Computed values

[r2SCAN] HfTaCN (space group R3m): E_form = -1.24 eV atom⁻¹
[r2SCAN+rVV10] CaF (space group #129): E_form = -3.17 eV atom⁻¹